compound & symmetry & system & functional & ionization potential (IP) [eV] \\
\hline
TaWReS$_{6}$ & Cm & freestanding sheet, 1-layer-thick film & HSE12s+SOC & 5.93 \\
PbSnS$_{2}$(100) & Pmmn & 8.2 Å slab & DFT-r2SCAN & 4.61 \\
2H-WTe2 & P63/mmc & sheet, 4 layers & PBE0@PBE & 5.15 \\
Cs$_{5}$HF$_{4}$(110) & I4/m & 20.1 Å slab & DFT-HSE06 & 3.63 \\
GaSF & Pnnm & freestanding sheet, 3-layer stack & DFT-r2SCAN & 8.83 \\
AsSe$_{2}$ & C2/m & freestanding sheet, 1-layer-thick film & PBEsol+D3 & 4.97 \\
ordered InP$_{0.4}$As$_{0.2}$Sb$_{0.4}$(100) & Imm2 & 8.7 Å slab & HISS & 5.50 \\
lithium orthotantalate(010) & C2/m & 4.6 Å slab & DFT-PBEsol & 5.85 \\